the reaction CH3C(CH)CHC(CH2)CH3* → CH3C(CH)CHC(CH)CH3* + H* on Ru(10-15); rev-vdW-DF2; C-H distance in the transition state (breaking bond): 1.59 Å; magnitude of the transition state's imaginary frequency (rigid slab): 836 cm-1; net Bader charge on the adsorbate in the transition state: -0.68 e; zero-point correction to the forward barrier: -0.05 eV